First-principles data

We ran r²SCAN+U+rVV10 on Rb2CuVCl6 in P-3m1 and found that its formation energy is -1.67 eV per atom.
When Mg2GeS4 in I-42m is calculated with r2SCAN, the formation energy is -1.11 eV per atom.
When Y4MgRuCu2 in R-3m is calculated with r2SCAN, the formation energy is -0.21 eV per atom.
When ReCoB in Pnma is calculated with r2SCAN, the formation energy is -0.22 eV per atom.
When NaReBr6 in C2/m is calculated with r²SCAN+rVV10, the formation energy is -0.67 eV per atom.
When KCr2Te4 in P2/m is calculated with r²SCAN+rVV10, the formation energy is -0.62 eV per atom.
When Ca2Pd4CuGa3 in P-4m2 is calculated with r2SCAN, the formation energy is -0.68 eV per atom.
When Fe6BP2 in P-62m is calculated with r2SCAN, the formation energy is -0.27 eV per atom.
When Y3AuAl3Sn2 in P-62m is calculated with r2SCAN, the formation energy is -0.70 eV per atom.
When BaRhIrAs2 in I-4m2 is calculated with r2SCAN, the formation energy is -0.85 eV per atom.
We ran r2SCAN on NiSi4P4 in P1 and found that its formation energy is -0.19 eV per atom.
We ran r2SCAN on Ag3VF8 in C222 and found that its formation energy is -2.01 eV per atom.
We ran r2SCAN on TcSeS in F-43m and found that its formation energy is -0.68 eV per atom.
When Mo2Ni8Pd in C2/m is calculated with r2SCAN, the formation energy is 0.04 eV per atom.
When Sr3BiRhO6 in R-3c is calculated with r2SCAN, the formation energy is -2.22 eV per atom.
We ran r2SCAN on Ca3PtGa3 in C2/m and found that its formation energy is -0.72 eV per atom.